{"formula": "Ta5N6", "sg": "#193", "case": "dilute Os dopant", "xc": "DFT-r2SCAN", "osmium heat of solution [eV]": 1.82, "enthalpy of solution of Os at saturation [eV]": 1.82, "Os impurity relaxation volume Ω_rel [Å³]": -0.4}
{"formula": "Ta11In4", "sg": "P2/m", "xc": "DFT-r2SCAN", "average volume per atom [Å³ per atom]": 19}
{"formula": "CaLaAl", "sg": "#194", "case": "(11-23) surface plane", "xc": "DFT-r2SCAN", "E_surf [J m⁻²]": 1.0}
{"formula": "Mg4HgSe5", "sg": "#160", "xc": "r2SCAN+rVV10", "volumetric mass density [g/cm^3]": 4.32, "signed distance to the hull of all other phases (positive above) [meV/atom]": 31, "E_coh [eV atom⁻¹]": 3.35}
{"formula": "RbCuTe3", "sg": "#14", "xc": "DFT-r2SCAN", "shear modulus of elasticity [GPa]": 7, "E [GPa]": 18}
{"formula": "Fe2Co5", "sg": "#12", "case": "(20-3) surface plane", "xc": "DFT-r2SCAN", "E_surf [J m⁻²]": 2.5}
{"formula": "HfNi3Ge2", "sg": "#12", "xc": "DFT-r2SCAN", "average volume per atom [Å³ per atom]": 14}
{"formula": "B2 ScPt", "sg": "#221", "case": "(110) surface plane", "xc": "RPBE", "DFT-RPBE adsorption energy E_ads of H [eV]": -0.31, "DFT-RPBE adsorption energy E_ads of S [eV]": -2.13, "difference in energy of adsorption (H minus S) at the GGA-RPBE level [eV]": 1.82}
{"formula": "Cs2PbO2", "sg": "#2", "xc": "DFT-r2SCAN", "average volume per atom [Å³ per atom]": 29}
{"formula": "CaIn2O4", "sg": "#62", "xc": "HSEsol", "average volume per atom [Å³ per atom]": 12}
{"formula": "ZnBeGe2N4", "sg": "#7", "case": "(010) surface plane", "xc": "DFT-r2SCAN", "E_surf [J m⁻²]": 2.0}
{"formula": "Li2HgSiSe4", "sg": "I-42m", "xc": "r2SCAN+rVV10", "volumetric mass density [g/cm^3]": 4.92, "signed distance to the hull of all other phases (positive above) [meV/atom]": -10, "E_coh [eV atom⁻¹]": 3.28}